MgZrNi2 [Fm-3m], shear strain of +1.5% between the [001] and [110] directions by DFT-HSE06 → minimum optical phonon frequency ω_min at the Γ point (imaginary modes negative) 99.98 cm-1